Simulation summary

Task: estimate the ωB97X-D3(BJ) result for the gas-phase TS for protolytic formation of In(CH₃O)₃ from In(CH₃O)₂(CH₃) and CH₃OH with release of CH₄ (along the singlet reaction coordinate).
Answer: breaking indium–carbon bond distance 2.37 Å, In-C Mayer bond order (breaking bond) 0.57, breaking hydrogen–oxygen bond distance 1.27 Å, H-O Mayer bond order (breaking bond) 0.39, length of the forming In–O bond 2.13 Å and Mayer bond order of the incipient In···O bond 0.51

Task: estimate the ωB97X-D3(BJ) result for the exit-channel complex of the gas-phase In(CH₃)₃ + SnCl₄ → In(CH₃)₂Cl + Sn(CH₃)Cl₃ ligand exchange (singlet spin state).
Answer: In–C distance (bond broken in the reaction) 4.32 Å, Mayer bond order of the In–C bond broken in the reaction 0.00, Sn–Cl distance (bond broken in the reaction) 2.80 Å, Mayer bond order of the Sn–Cl bond broken in the reaction 0.38, distance between the In and Cl atoms that become bonded in the reaction 2.47 Å and In–Cl Mayer BO (bond made in the reaction) 0.59